monoclinic BiSe (bismuth monoselenide) [#14] was studied in PBE+D3(BJ), where its bulk modulus equals 32 GPa. Within PBEsol, fluorite-type platinum dialuminide [#225] is found to have a bulk modulus of 138 GPa. B2 rhodium aluminide was studied in MACE-MPA-0 (machine-learned potential), where its bulk modulus equals 204 GPa. Within Stillinger-Weber (force field), CdZn2Se3 [P3m1] is found to have a bulk modulus of 62 GPa. Within PET-OMat-S (machine-learned potential), NiMo [P4/mmm] is found to have a bulk modulus of 229 GPa. Within LDA, InSb (indium monoantimonide) (with the lattice vectors of GaSb) is found to have a bulk modulus of 108 GPa. As measured, unstrained InSb (F-43m) has a bulk modulus of 46.6 GPa (293 K). tetragonal In₂BP₂As [#119] was studied in MACE-MPA-0 (machine-learned potential), where its bulk modulus equals 69 GPa. Within PET-OMat-S (machine-learned potential), monoclinic BiSnNb [#9] is found to have a bulk modulus of 91 GPa. body-centered cubic elemental tantalum (under 2 GPa pressure) was studied in EAM (force field), where its bulk modulus equals 201 GPa. In experiments on Ta (bcc, Im-3m) at ambient pressure, the bulk modulus is 196.3 GPa (polycrystal, 298 K). tetragonal LuSiGeTaO₈ [#119] was studied in SevenNet-0 (machine-learned potential), where its bulk modulus equals 192 GPa. Within PBEsol, tetragonal AlCuMn₆C₂ [#123] is found to have a bulk modulus of 201 GPa. trigonal Ge₃As₄ [#159] was studied in SevenNet-l3i5 (machine-learned potential), where its bulk modulus equals 33 GPa. hexagonal MoTiN₂ [#187] was studied in PET-MAD-S 1.6 (machine-learned potential), where its bulk modulus equals 290 GPa. W2Nb2Se7Te [P3m1] was studied in GFN1-xTB (tight binding), where its bulk modulus equals 58 GPa. Within PBEsol, tetragonal CdPbSSe [#123] is found to have a bulk modulus of 62 GPa. Within MACE-MPA-0 (machine-learned potential), cubic Mg₂AgAu [#225] is found to have a bulk modulus of 66 GPa. Within SevenNet-l3i5 (machine-learned potential), rhombohedral ordered SnS₁.₇₅Te₀.₂₅ [#160] is found to have a bulk modulus of 32 GPa. Within rigid-ion Morse (force field), Zn2SnGeO6 [R3] is found to have a bulk modulus of 165 GPa. tetragonal TiCaO₂Se [#123] was studied in MACE-MPA-0 (machine-learned potential), where its bulk modulus equals 101 GPa. L12 Pt₃Ti was studied in PBEsol, where its bulk modulus equals 268 GPa. CdTe (cadmium(II) telluride) was studied in WC, where its bulk modulus equals 42 GPa. In the lab, CdTe (F-43m) shows a bulk modulus of 42.5 GPa (zincblende, ultrasonic). In6P2As3Sb [P3m1] was studied in PET-OMAD-S (machine-learned potential), where its bulk modulus equals 64 GPa. GeVN2 [R-3m] was studied in PET-OMat-S (machine-learned potential), where its bulk modulus equals 119 GPa. Within PET-MAD-S 1.6 (machine-learned potential), Cd3F2Br4 [I4/mmm] is found to have a bulk modulus of 31 GPa.